Computed values

Ga2AlN3 [Cmc21], (010) surface / r²SCAN+rVV10 / surface energy per unit area 2.14 J/m^2
(1 0 -1) SrHf₁₅O₃₁ surface [P1, #1] / r2SCAN meta-GGA / surface energy per unit area 1.25 J/m^2
(1 1 0) V₂TcFe surface [Fm-3m, #225] / r2SCAN meta-GGA / surface energy per unit area 2.66 J/m^2
(1 1 1) MnCoB₂ surface [Amm2, #38] / r2SCAN meta-GGA / surface energy per unit area 1.98 J/m^2
(0 1 0) B₇C₄N₇ surface [Cc, #9] / r2SCAN meta-GGA / surface energy per unit area 3.76 J/m^2
(2 1 5) Fe₄Co surface [I4/mmm, #139] / r2SCAN meta-GGA / surface energy per unit area 2.79 J/m^2
(0 1 0) AgAuSc₂O₄ surface [Pbcm, #57] / r²SCAN+rVV10 / surface energy per unit area 1.08 J/m^2
Ta6In3C4 [R3m], (0001) surface / r2SCAN meta-GGA / surface energy per unit area 1.12 J/m^2
KBeP [P63/mmc], (11-24) surface / r2SCAN meta-GGA / surface energy per unit area 0.56 J/m^2
(0 0 1) Ta₄Ni₂₀Po₃TeSe₄ surface [Amm2, #38], non-spin-polarized / r²SCAN+rVV10 / surface energy per unit area 0.28 J/m^2
(0 1 0) Zn₂InAsTe₂ surface [Imm2, #44] / r²SCAN+rVV10 / surface energy per unit area 0.39 J/m^2
barium indium tantalate (Ba₂InTaO₆) [Fm-3m, #225], (2 1 0) surface / r2SCAN meta-GGA / surface energy per unit area 1.38 J/m^2